Simulation summary

tetragonal Co$_{2}$ZrSi$_{2}$ (#139) by DFT (PBEsol) → formation energy -0.89 eV/atom
tetragonal HfSiO$_{4}$ (#141) by DFT (PBE) (remark: doubtful: it includes the strain energy of another functional's geometry) → formation energy -3.17 eV/atom; vs experimental value: formation enthalpy = -2050.6 kJ/mol (hafnon (zircon structure), 298 K, drop solution calorimetry)
tetragonal Cd$_{2}$SnSSe$_{2}$ (#107) by PET-OMat-S (machine-learned potential) → formation energy -0.45 eV/atom
trigonal TaRuCN (#156) by r²SCAN+D3(BJ) (remark: doubtful: it includes the strain energy of another functional's geometry) → formation energy 0.02 eV/atom
hexagonal TaScS$_{2}$ (#187) by DFT (PBEsol) → formation energy -1.06 eV/atom
rock-salt CdS (#225) by MS2 → formation energy -0.54 eV/atom; vs experimental value: CdS (greenockite, P63mc): formation enthalpy = -149.6 kJ/mol (298.15 K)
rhombohedral GaBAsSb (#160) by DFT (PBEsol) → formation energy 0.08 eV/atom
tetragonal NiCu (#141) by DFT (PBE) (remark: doubtful: it includes the strain energy of another functional's geometry) → formation energy 0.05 eV/atom
cubic Ti$_{3}$BPb (#221) by DFT (LDA) → formation energy -0.40 eV/atom
cubic Ta$_{3}$HfC$_{4}$ (#221) by DFT (r2SCAN) → formation energy -0.85 eV/atom
rhombohedral Nb$_{3}$CN (#160) by DFT (PBEsol) → formation energy -0.82 eV/atom
hexagonal IrCu (#187) by DFT (PBE) → formation energy 0.15 eV/atom
monoclinic ordered Zn$_{0.25}$Cd$_{0.75}$Se (#8) by DFT (PBEsol) → formation energy -0.57 eV/atom
hexagonal Ni$_{3}$AgIn$_{2}$ (#187) by DFT (r2SCAN) → formation energy -0.04 eV/atom
cubic Li$_{4}$H$_{3}$Cl (#221) by DFT (PBEsol) → formation energy -0.68 eV/atom
rhombohedral MgTiSe$_{3}$ (#148) by DFT (PBEsol) → formation energy -1.09 eV/atom
hexagonal ordered Mg$_{0.5}$Zn$_{0.5}$Se (#186) by DFT (PBE) → formation energy -0.95 eV/atom
chalcopyrite CuGaTe$_{2}$ by DFT (LDA) → formation energy -0.25 eV/atom; vs experimental value: formation enthalpy = -168.2 kJ/mol
trigonal TiW$_{3}$Al$_{2}$C$_{2}$ (#156) by DFT (r2SCAN) → formation energy -0.27 eV/atom
tetragonal CaNi$_{2}$Si$_{2}$ (#139) by MS2 (remark: doubtful: it includes the strain energy of another functional's geometry) → formation energy -0.49 eV/atom
rhombohedral MoTiC$_{2}$ (#166) by SCAN (remark: doubtful: it includes the strain energy of another functional's geometry) → formation energy -0.53 eV/atom
cubic WPtGe$_{2}$ (#225) by DFT (r2SCAN) → formation energy 0.25 eV/atom
Ti2NbCN2 (P3m1) by PET-OMAD-S (machine-learned potential) → formation energy -1.47 eV/atom
L12 NaPb$_{3}$ by PET-OMAD-S (machine-learned potential) → formation energy -0.13 eV/atom
LaMgBN (P4/nmm) by DFT (PBE) → formation energy -0.67 eV/atom
A15 V$_{3}$Pt (#223) by SevenNet-0 (machine-learned potential) → formation energy -0.44 eV/atom
trigonal Hf$_{2}$VCN$_{2}$ (#156) by PET-OMat-S (machine-learned potential) → formation energy -1.33 eV/atom
ZrPd2Si2 (I4/mmm) by DFT (LDA) → formation energy -0.87 eV/atom
hexagonal TaSiC$_{2}$ (#187) by PET-OMat-S (machine-learned potential) → formation energy 0.29 eV/atom
WMoN (I41md) by DFT (PBEsol) → formation energy -0.32 eV/atom
rhombohedral Nb$_{2}$VB$_{6}$ (#166) by DFT (LDA) → formation energy -0.76 eV/atom
cubic HfPdSi (#216) by DFT (PBEsol) → formation energy -0.79 eV/atom